When Zn-site Cd (site 3 of 3) in Ca$_{2}$Zn$_{4}$AlGe$_{3}$ in P$\bar{4}$m2 (site fraction 1/16) is calculated with HSE06, the substitution energy is 0.49 eV.
We ran rMS-RPBEl on a neutral Zr-on-Ta antisite defect (site 3 of 5) in Zr$_{3}$Ta$_{5}$C$_{8}$ in Cm (supercell of 48 atoms) and found that its average DOS within approximately ±0.4 eV of the Fermi level is 0.264 states/eV per atom.
We ran HSE03 on Zr$_{2}$PdGe$_{2}$ in C2/m and found that its average DOS within approximately ±0.4 eV of the Fermi level is 0.403 states/eV per atom.
We ran PBEsol on a neutral Sc vacancy defect (14-fold site) in Sc$_{3}$Se in P1 (Sc-rich environment, 32 atoms per supercell) (remark: doubtful: it relaxed to a cell whose proportions differ from the given one's by over 8%) and found that its defect formation enthalpy ΔH$_{f}$ is 2.01 eV.
We ran rev-vdW-DF2 on La$_{2}$SeS in P4/mmm and found that its average DOS within approximately ±0.4 eV of the Fermi level is 0.570 states/eV per atom.
When Au-site Cu in MnPd$_{9}$Au$_{2}$ in P4/mmm (site fraction 1/4) is calculated with r2SCAN, the substitution energy is 0.11 eV.
We ran r2SCAN on Co$_{3}$In$_{2}$O$_{8}$ in C2/m and found that its theoretical VBM–CBM gap is 0.00 eV.
We ran HSE12s on the (010) surface of MgY3Ir3Zn2 in Amm2 (6.1 Å film) and found that its average DOS within approximately ±0.2 eV of the Fermi level is 0.472 states/eV per atom.